Simulation summary

crystal; space group; method; remark; formation energy per atom [eV per atom]
HfZrCN; P-6m2; BLYP; doubtful: it includes the strain energy of another functional's geometry; -1.22